Computed values

[r²SCAN] trigonal ThC (#156): density = 10.51 g/cm³, energy relative to competing phases = 33 meV atom⁻¹, electronic DOS g(EF) = 0.33 per eV per atom; vs expt.: ThC (NaCl type, Fm-3m): density 10.67 g/cm³ (X-ray density)
[r2SCAN+rVV10] orthorhombic MnGeS3 (#20): density = 3.30 g/cm³, energy relative to competing phases = 21 meV atom⁻¹, cohesive energy (E_coh) = 4.02 eV per atom
[GGA-PBEsol] MoFe3Al6Si2 (P4/nmm): density = 5.22 g/cm³, energy relative to competing phases = 46 meV atom⁻¹, electronic DOS g(EF) = 0.29 per eV per atom
[r²SCAN] trigonal Ti3Nb2Mn7 (#164): density = 6.75 g/cm³, cohesive energy (E_coh) = 4.16 eV per atom, electronic DOS g(EF) = 0.82 per eV per atom
[r2SCAN+rVV10] triclinic GeSb2Se6 (#2), NM calculation: density = 5.17 g/cm³, cohesive energy (E_coh) = 3.09 eV per atom
[r²SCAN] monoclinic Cu2PdGeO5 (#10): density = 6.71 g/cm³, energy relative to competing phases = 66 meV atom⁻¹, cohesive energy (E_coh) = 4.36 eV per atom, electronic DOS g(EF) = 0.14 per eV per atom
[r2SCAN+U] CuFeHf2O6 (R3): density = 8.14 g/cm³, energy relative to competing phases = 121 meV atom⁻¹
[r2SCAN+rVV10] Sc2TaS5 (C2/m): density = 4.33 g/cm³, energy relative to competing phases = 83 meV atom⁻¹, cohesive energy (E_coh) = 5.77 eV per atom, electronic DOS g(EF) = 0.30 per eV per atom